DFT (PBE) gives a neutral Sn-on-Pb antisite in a sheet of SnPbSSe (36-atom cell) (remark: doubtful) an electron affinity of 3.26 eV.

r2SCAN meta-GGA gives Bi4P4TeS5 (P2/m) (remark: doubtful: it includes the strain energy of another functional's geometry) an energy of mixing from Bi2P2Te3 and Bi2P2S3 in the R-3m structure of -16.98 meV/atom.

DFT (PBE) predicts that SrGa2H2 (P-3m1) has a density of states within about 0.2 eV of the Fermi level of 0.051 states/eV per atom.

DFT (PBEsol) predicts that the TaSiC2(11-20) surface (R3m) (8.0 Å slab) has a surface energy of 2.09 J/m².